DFT-r2SCAN predicts that Mo2Pd3Pt2 in C2/m has a 4d orbital population per Mo atom (occupied states) of 5.1, a barycentre of the filled part of the Mo 4d band referenced to the Fermi energy of -2.77 eV, a 4d orbital population per Pd atom (occupied states) of 9.2, a barycentre of the filled part of the Pd 4d band referenced to the Fermi energy of -3.32 eV, a 5d orbital population per Pt atom (occupied states) of 8.9 and a barycentre of the filled part of the Pt 5d band referenced to the Fermi energy of -3.77 eV. DFT-r2SCAN predicts that orthorhombic Nb6 Rh1 Ti1 in Cmmm, orthorhombic has a 3d orbital population per Ti atom (occupied states) of 2.8, a barycentre of the filled part of the Ti 3d band referenced to the Fermi energy of -1.28 eV, a 4d orbital population per Nb atom (occupied states) of 4.3, a barycentre of the filled part of the Nb 4d band referenced to the Fermi energy of -1.89 eV, a 4d orbital population per Rh atom (occupied states) of 8.1 and a barycentre of the filled part of the Rh 4d band referenced to the Fermi energy of -3.31 eV. DFT-r2SCAN predicts that orthorhombic Au3 Bi1 In2 in Cmcm, orthorhombic has a 5d orbital population per Au atom (occupied states) of 9.6, a barycentre of the filled part of the Au 5d band referenced to the Fermi energy of -4.89 eV, a 5s orbital population per In atom (occupied states) of 1.4, a barycentre of the filled part of the In 5s band referenced to the Fermi energy of -5.31 eV, a 5p orbital population per In atom (occupied states) of 2.0 and a barycentre of the filled part of the In 5p band referenced to the Fermi energy of -3.44 eV. DFT-r2SCAN gives tetragonal Au5 Ga1 Sn1 in P4/mmm, tetragonal a 5s orbital population per Sn atom (occupied states) of 1.7, a barycentre of the filled part of the Sn 5s band referenced to the Fermi energy of -7.10 eV, a 5p orbital population per Sn atom (occupied states) of 2.7 and a barycentre of the filled part of the Sn 5p band referenced to the Fermi energy of -4.18 eV. DFT-r2SCAN gives monoclinic Ag2 Ca8 Rh1 in C2/m, monoclinic a 4d orbital population per Rh atom (occupied states) of 9.2, a barycentre of the filled part of the Rh 4d band referenced to the Fermi energy of -1.95 eV, a 4d orbital population per Ag atom (occupied states) of 9.9 and a barycentre of the filled part of the Ag 4d band referenced to the Fermi energy of -5.09 eV. DFT-r2SCAN predicts that BaZrV2O8 in C2/m has a 5p orbital population per Ba atom (occupied states) of 6.0, a normalized first moment of the occupied Ba 5p projected density of states about the VBM of -10.08 eV, a 4d orbital population per Zr atom (occupied states) of 1.7, a normalized first moment of the occupied Zr 4d projected density of states about the VBM of -3.00 eV, a 3d orbital population per V atom (occupied states) of 2.9 and a normalized first moment of the occupied V 3d projected density of states about the VBM of -2.83 eV. DFT-r2SCAN gives orthorhombic La1 Ni1 Y2 in Cmcm, orthorhombic a 3d orbital population per Ni atom (occupied states) of 8.8 and a barycentre of the filled part of the Ni 3d band referenced to the Fermi energy of -2.05 eV. DFT-r2SCAN predicts that orthorhombic As4 Fe1 in C222$_1$, orthorhombic has a 3d orbital population per Fe atom (occupied states) of 7.1, a normalized first moment of the occupied Fe 3d projected density of states about the VBM of -1.37 eV, a 4s orbital population per As atom (occupied states) of 1.7, a normalized first moment of the occupied As 4s projected density of states about the VBM of -11.17 eV, a 4p orbital population per As atom (occupied states) of 3.3 and a normalized first moment of the occupied As 4p projected density of states about the VBM of -3.87 eV. DFT-r2SCAN predicts that hexagonal Ag6 Ba1 Ca2 in P6/mmm, hexagonal has a 5p orbital population per Ba atom (occupied states) of 6.0, a barycentre of the filled part of the Ba 5p band referenced to the Fermi energy of -13.94 eV, a 4d orbital population per Ag atom (occupied states) of 9.9 and a barycentre of the filled part of the Ag 4d band referenced to the Fermi energy of -4.91 eV. DFT-r2SCAN predicts that orthorhombic Pt7 Sc4 Si2 in Pbam, orthorhombic has a 3d orbital population per Sc atom (occupied states) of 1.8, a barycentre of the filled part of the Sc 3d band referenced to the Fermi energy of -2.87 eV, a 5d orbital population per Pt atom (occupied states) of 9.0, a barycentre of the filled part of the Pt 5d band referenced to the Fermi energy of -3.92 eV, a 3p orbital population per Si atom (occupied states) of 3.0 and a barycentre of the filled part of the Si 3p band referenced to the Fermi energy of -4.65 eV. r2SCAN+U predicts that Ba3MnTi2O9 in P63mc has a 5p orbital population per Ba atom (occupied states) of 5.9, a normalized first moment of the occupied Ba 5p projected density of states about the VBM of -10.32 eV, a 3d orbital population per Mn atom (occupied states) of 4.8, a normalized first moment of the occupied Mn 3d projected density of states about the VBM of -3.72 eV, a 3d orbital population per Ti atom (occupied states) of 2.0 and a normalized first moment of the occupied Ti 3d projected density of states about the VBM of -3.01 eV. r2SCAN+rVV10 predicts that cubic N1 Se1 Sn2 Sr6 in Fm-3m, cubic has a 5s orbital population per Sn atom (occupied states) of 1.8, a barycentre of the filled part of the Sn 5s band referenced to the Fermi energy of -6.03 eV, a 5p orbital population per Sn atom (occupied states) of 4.1, a barycentre of the filled part of the Sn 5p band referenced to the Fermi energy of -0.57 eV, a 2p orbital population per N atom (occupied states) of 4.9 and a barycentre of the filled part of the N 2p band referenced to the Fermi energy of -1.62 eV.